Computed values

With ωB97X-D3(BJ), we obtain for the gas-phase proton-transfer reaction Al(C₂H₅)Cl₂ + HCl → AlCl₃ + C₂H₆ a length of the reacting Al–C bond in the first reactant of 1.93 Å, a MBO of the reacting Al–C bond in reactant 1 of 1.09, an Al partial charge in the first reactant (Hirshfeld scheme) of 0.55 e, a reacting H-Cl bond distance in reactant 2 of 1.28 Å and a second-reactant Mayer bond order for the H–Cl bond that undergoes reaction of 0.99.

With ωB97X-D3(BJ), we obtain for an intermediate of the gas-phase ligand exchange Pt(CH3)2(cod) + AlH(CH3)2 → PtH(CH3)(cod) + Al(CH3)3 (singlet, with both the old and the new bonds; cod: 1,5-cyclooctadiene) a r(Al–C) for the bond made in the reaction of 2.11 Å and a bond order (Mayer) of the Al–C bond formed on going from reactants to products of 0.61.

With ωB97X-D3(BJ), we obtain for the product complex of the gas-phase ligand exchange PtH(CH3)(cod) + AlH3 → PtH2(cod) + AlH2(CH3) (singlet; cod: 1,5-cyclooctadiene) a r(Al–C) for the bond made in the reaction of 1.96 Å and a bond order (Mayer) of the Al–C bond formed on going from reactants to products of 1.08.

With ωB97X-D3(BJ), we obtain for the product complex of the gas-phase ligand exchange PtH2(MeCp)(CH3) + AlH3 → PtH3(MeCp) + AlH2(CH3) (singlet spin state) a r(Al–C) for the bond made in the reaction of 1.96 Å and a bond order (Mayer) of the Al–C bond formed on going from reactants to products of 1.07.